Calculated properties

Within optB88-vdW//rev-vdW-DF2, conversion of the ring substituent C(CH3)2 to C(CH2)(CH3) in adsorbed cyclo[C(C(CH3)2)CHCHC(CH3)CHCH] by O*, with formation of OH*, on Ru(0001) (remark: not checked against measurements) is found to have a surface reaction energy ΔE, each adsorbate in its own cell of 0.36 eV.

Within optB88-vdW//rev-vdW-DF2, the surface reaction MoCl4_ads → MoCl3_ads + Cl_ads on single-crystal Mo(111) (remark: this method puts whole depositions too far uphill) is found to have a surface reaction energy ΔE, each adsorbate in its own cell of -2.00 eV.